DFT results

At the r2SCAN level, the (121) surface of Nb4WReB4 in P4/m shows a work function of 4.27 eV.
According to r2SCAN, the (001) surface plane of tetragonal Hf$_{2}$OsBi in P4/mmm, tetragonal has a work function of 4.24 eV.
At the RPBE level, the (130) surface plane of CrB-type nickel monoboride (no spin) shows a work function of 5.11 eV.
According to r2SCAN, the (10$\bar{1}$0) surface plane of hexagonal FeTa$_{2}$N$_{3}$ in P6$_{3}$/mmc, hexagonal has a work function of 4.20 eV.
At the r2SCAN level, the (100) surface of Os4GeSi3 in P21 shows a work function of 4.71 eV.
According to r2SCAN, the (001) surface plane of tetragonal NbNi$_{5}$Cu$_{2}$Te$_{2}$ in I4/mmm, tetragonal has a work function of 3.68 eV.
According to r2SCAN+rVV10, the (0001) surface of Sr3Pb3Bi6Te16 in R-3m has a work function of 5.90 eV.
According to r2SCAN, the (211) surface of Au2TiAl in Fm-3m has a work function of 4.32 eV.